Q: What does optB86b-vdW give for Pt-site Li in Cu3Au-type TiPt3 (1/24 substitution)?
A: The density of states within about 0.4 eV of the Fermi energy is 0.877 states/eV per atom.

Task: estimate the SCAN+rVV10 result for the (001) surface of Pd2Au5Ag2 (C2/m) (8.1 Å film) (remark: doubtful: it includes the strain energy of another functional's geometry).
Answer: E_surf 1.47 J/m^2

Task: estimate the PBEsol+DMFT result for Ti6AsPO (#8).
Answer: largest screened d-shell local moment in the paramagnetic phase 0.201 μB, largest equal-time local magnetic moment of any d shell 1.664 μB and ratio of the quasiparticle effective mass to the band mass 1.250

Task: estimate the r²SCAN result for Ga2GeO5 (#15).
Answer: bulk modulus B 177 GPa

Task: estimate the SevenNet-l3i5 (machine-learned potential) result for the (11-20) surface of Ta2AlC (R3m) (4.6 Å film).
Answer: E_surf 2.34 J/m^2

Task: estimate the PBEsol result for a (110)-oriented CrPd3Au surface (#15) (film thickness 8.6 Å) (remark: not the ground state).
Answer: density of states within about 0.2 eV of the Fermi energy 1.121 states/eV per atom, spin polarization around the Fermi energy 59.56 % and maximum atom-resolved spin moment 3.356 μB

Task: estimate the r²SCAN result for a (110)-oriented Ta4WC5 surface (#139) (film thickness 8.8 Å).
Answer: theoretical E_gap 0.00 eV

Q: What does rev-vdW-DF2 give for Ag-site Pb (next to 10 Ag and 2 Sn) in Ag5Sn (#155) (1/20 substitution)?
A: The density of states within about 0.4 eV of the Fermi energy is 0.282 states/eV per atom.